Calculated properties

formula, system, method, shortest Mg-Al distance from the solute [Å], shortest Mg-Sc distance from the solute [Å], net atomic charge of the Mg solute (Bader) [e], volume of the Voronoi polyhedron around the Mg solute [Å3]
Mg on the Al site at the Σ11 (113)[1-10] symmetric tilt grain boundary in L1_2 Al3Sc, "most favorable segregation site, 1 solute per 1.11 nm²", DFT-r2SCAN, 2.93, 2.94, 1.33, 19.1